Calculations on a surface Mo atom (bonded to O and 10 Mo, and to S of the adsorbate; 1.1 Å below the adsorbate-free surface's top heavy atom) beside intact adsorbed EtSH on Mo(110) slab with a p(2×1) array of O adatoms in threefold-coordinated hollows (½ monolayer) (0.89 nm⁻² coverage) with r2SCAN ΔSCF on r2SCAN+rVV10 geometries (remark: its lab check passed, but had no case like this; at best metastable, as a reacted form is lower) yield a core-level Mo 3d5/2 binding energy (from the Fermi level, calibrated to one measured line) of 228.14 eV, a core-level Mo 3d5/2 binding-energy shift (relative to the substrate's own line) of 0.24 eV, an initial-state part of the Mo 3d5/2 shift (relative to the substrate's own line) of 0.37 eV and a final-state (screening) part of the Mo 3d5/2 shift (relative to the substrate's own line) of -0.13 eV.